DFT results

| Formula | Space group | Case | Functional | Result |
|---|---|---|---|---|
| scandium gallium aluminum nitride ScGaAl2N4 | P-42m, #111 | - | PET-MAD-S 1.6 (machine-learned potential) | shear modulus (Hill average) 89.07 GPa; Young's modulus (Hill average) 229.6 GPa; elastic constant C11 248.9 GPa; elastic constant C12 144.2 GPa; elastic constant C13 147.1 GPa; elastic constant C33 258.3 GPa |
| FH2Na3 | P-3m1, #164 | - | PBE0 | calculated band gap 5.53 eV |
| Y-Rh-Ag compound Y3Rh2Ag | P4/mmm, #123 | +1.5% biaxial strain in the (001) plane | PBEsol | volume 20.8 Å³ per atom |
| rubidium strontium cadmium arsenide Rb2SrCdAs2 | P-4m2, #115 | - | PET-MAD-S 1.6 (machine-learned potential) | energy of formation -0.79 eV per atom |
| Ta3VMo2 | P4/mmm | - | r2SCAN | resistivity from phonons at 300 K (in the basal plane) 12.51 μΩ cm; resistivity from phonons at 300 K (along c) 19.84 μΩ cm; electron-phonon coupling constant λ 0.640; electrons' mean free path at 300 K 5.224 nm |
| Cu2S3SiTeZn | Cm, #8 | - | TASK | calculated band gap 1.82 eV |
| STe | P1, #1 | - | PBEsol | lattice constant a 4.057 Å; lattice constant b 4.184 Å; lattice constant c 10.48 Å; density 5.074 g/cm³; mean distance to the nearest neighbour 2.383 Å; shortest distance from Te to another atom 2.506 Å |
| scandium indium nitride ScInN2 | Pmmm, #47 | - | r²SCANh | calculated smallest direct gap 2.400 eV |
| CsPbO6I | P312 | - | CHGNet 0.3.0 (machine-learned potential) | volume 20.0 Å³ per atom |
| Ag3F2S | C2/m, #12 | - | optB88-vdW | calculated band gap 0.00 eV |
| magnesium cadmium selenide MgCd4Se5 | I-4, #82 | - | PBEsol | lowest optical phonon at the zone centre (negative if imaginary) 46.75 cm⁻¹ |
| Cl2MnO2Pb2 | I4/mmm, #139 | - | rVV10 | energy of formation -1.35 eV per atom |